DFT results

When substitutional Pt paired with F at an interstitial site in silicon (charge state 0, total spin 1/2, point group approx. Cs) is calculated with DD-PBE0 on HSE06 geometries (remark: sensitive to the k-mesh), the net spin magnetization summed over all F sites is 0.00 electrons, the net spin magnetization summed over all Pt sites is 0.19 electrons and the net spin magnetization summed over all Si sites is 0.81 electrons.
We ran PBEsol on HSE06 geometries on N replacing O paired with F at an interstitial site in α-quartz silica [P3_221] (spin-1/2 center with charge -1 and roughly C1 symmetry) and found that its net spin magnetization summed over all F sites is 0.11 electrons, its net spin magnetization summed over all N sites is 0.79 electrons, its net spin magnetization summed over all O sites is 0.08 electrons and its net spin magnetization summed over all Si sites is 0.02 electrons.
We ran hybrid DFT (HSE06) on F at an interstitial site in IGZO [P2/m] (Ga/Zn row ordering, q = +2, S = 3/2, near-Cs symmetry) and found that its net spin magnetization summed over all F sites is 0.04 electrons, its net spin magnetization summed over all Ga sites is -0.05 electrons, its net spin magnetization summed over all In sites is -0.01 electrons, its net spin magnetization summed over all O sites is 2.99 electrons and its net spin magnetization summed over all Zn sites is 0.03 electrons.